DFT results

Task: estimate the r²SCAN result for monoclinic SrC₂.
Answer: mean phonon frequency (Sr) 118 cm-1 and mean phonon frequency (C) 513 cm-1

Task: estimate the r2SCAN+rVV10 result for triclinic Hg₃Cs₂Ge₂S₈ [P1̄, No. 2].
Answer: energy of formation -0.67 eV/atom

Task: estimate the r²SCAN result for tetragonal ZnGdAsO [P4/nmm, No. 129].
Answer: mean on site force constant (Gd) 178 N/m, mean on site force constant (Zn) 81 N/m, mean on site force constant (As) 115 N/m and mean on site force constant (O) 164 N/m

Task: estimate the r²SCAN result for orthorhombic In₂Te₃O₉ [Pnma, No. 62] (remark: without LO-TO splitting).
Answer: top optical phonon 731 cm-1

Q: What does r²SCAN give for tetragonal TaRhO₄ [I4₁md, No. 109]?
A: The elastic constant (C11) is 519 GPa, the elastic constant (C12) is 32.1 GPa, the elastic constant (C13) is 192 GPa, the elastic constant (C33) is 387 GPa, the elastic constant (C44) is 97.8 GPa and the elastic constant (C66) is 32.5 GPa.

Task: estimate the r²SCAN result for rhombohedral ScKS₂ [R3̄m, No. 166].
Answer: rms displacement at 298 K (K, c) 0.107 Å, rms displacement at 298 K (K, perpendicular to c) 0.121 Å, rms displacement at 298 K (Sc, c) 0.091 Å, rms displacement at 298 K (Sc, perpendicular to c) 0.085 Å, rms displacement at 298 K (S, c) 0.088 Å and rms displacement at 298 K (S, perpendicular to c) 0.087 Å

Q: What does HSE06 with spin–orbit coupling give for holes in LaSbF8 [P21/m] (remark: The holes are so heavy that they may hop rather than move in bands, which the calculation assumes)?
A: The Seebeck coefficient at 300 K (doping 1e+18 per cm³) is 801 μV/K, the Seebeck coefficient at 300 K (doping 1e+19 per cm³) is 603 μV/K, the Seebeck coefficient at 300 K (doping 1e+20 per cm³) is 404 μV/K and the Seebeck coefficient at 300 K (doping 1e+21 per cm³) is 205 μV/K.

Q: What does r²SCAN give for monoclinic Ir₄Si₅ [P2₁/m, No. 11] (absolute temperature 600 K)?
A: The frequency below which heat is carried in 100 nm grains (50%) is 71 cm-1 and the frequency below which heat is carried in 100 nm grains (90%) is 146 cm-1.

Task: estimate the r2SCAN+rVV10 result for AcCl3 [P63/m].
Answer: rms displacement along one axis at 0 K (Ac) 0.033 Å and rms displacement along one axis at 0 K (Cl) 0.056 Å

Q: What does r2SCAN+rVV10 give for rhombohedral TmTlSe₂ [R3̄m, No. 166]?
A: The isochoric specific heat at 298 K is 0.183 J/(g K).

Q: What does r²SCAN give for orthorhombic CaLiSb [Pnma, No. 62]?
A: The rms displacement at 298 K (Sb, a) is 0.095 Å, the rms displacement at 298 K (Sb, b) is 0.087 Å and the rms displacement at 298 K (Sb, c) is 0.100 Å.

Q: What does r²SCAN give for triclinic CsHIF₇ [P1̄, No. 2]?
A: The vibrational free energy (50 K) is 66 meV/atom, the vibrational free energy (100 K) is 61 meV/atom, the vibrational free energy (200 K) is 42 meV/atom, the vibrational free energy (298 K) is 15 meV/atom, the vibrational free energy (600 K) is -107 meV/atom and the vibrational free energy (1000 K) is -323 meV/atom.

Task: estimate the r²SCAN result for monoclinic LiAsSe₂ [Cc, No. 9].
Answer: largest shear thickness coupling k2 4.2 %, largest clamped film e31f 0.28 C/m² and largest harvesting figure 0.51 GPa

Task: estimate the r2SCAN+rVV10 result for orthorhombic Bi₂ZnCaBa [Cmc2₁, No. 36] (absolute temperature 600 K).
Answer: frequency below which heat is carried in 100 nm grains (50%) 39 cm-1 and frequency below which heat is carried in 100 nm grains (90%) 100 cm-1

Q: What does r2SCAN with spin–orbit coupling give for CB electrons in monoclinic Ca₄GeN₄ [P2₁/c, No. 14]?
A: The Seebeck coefficient at 600 K (doping 1e+18 per cm³) is -467 μV/K, the Seebeck coefficient at 600 K (doping 1e+19 per cm³) is -273 μV/K and the Seebeck coefficient at 600 K (doping 1e+20 per cm³) is -109 μV/K.

Q: What does r²SCAN give for orthorhombic Sn₂In₂CuAgS₈ [Imm2, No. 44] (absolute temperature 300 K)?
A: The lattice thermal conductivity (a) is 1.6 W/(m K), the lattice thermal conductivity (b) is 1.1 W/(m K) and the lattice thermal conductivity (c) is 1.4 W/(m K).